According to rev-vdW-DF2, Al(CH3)ClI adsorbed on Al-terminated γ-TiAl(110) (remark: some starts fell apart, so it may be short-lived) has a length of the Al–Cl bond in the adsorbed state of 2.42 Å and a length of the Al–I bond in the adsorbed state of 2.91 Å.